orthorhombic antiperovskite Sr3SiO
functional: r²SCAN+rVV10
magnetic moment: 0.00 μB per atom